Simulation summary

DFT (PBEsol) gives LiCuHgSiS4 (space group I-4, no. 82) a volume of 19.4 Å³/atom. DFT (r2SCAN) predicts that Pb4CdSeTe4 (space group I4/mmm) has a lattice constant a of 4.581 Å, a lattice constant c of 31.49 Å, a density of 7.691 g/cm³ and a mean distance to the nearest neighbour of 2.990 Å. optB86b-vdW predicts that Nb6AlPb (space group Pm-3, no. 200) has a density of states within about 0.2 eV of the Fermi level of 1.421 states/eV per atom. DFT (LDA) predicts that Ti3Co3GeSi2 (space group P-6) (-1.5% uniaxial strain along [0001]) has a density of states within about 0.2 eV of the Fermi level of 0.855 states/eV per atom. HISS gives cobalt (space group Fm-3m, no. 225) (uniaxial strain ε = -1% along [001]) a calculated band gap of 0.00 eV. Experiment gives unstrained Co (A1, Fm-3m) a band gap of 0 eV (metallic, no gap). HSE06+D3(BJ) predicts that Hf2VS4Se2 (space group P3m1, no. 156) has a net magnetic moment of 0.11 μB/atom. DFT (r2SCAN) predicts that CZTS (space group Pmn2_1, no. 31) ((010) in-plane biaxial strain of +2.4%) has an energy relative to the unstrained cell of 9.342 meV/atom and a mean in-plane stress, positive in tension of 3.112 GPa. rev-vdW-DF2 predicts that WSnPtS6 (space group P3m1, no. 156) has a formation energy of -0.49 eV/atom.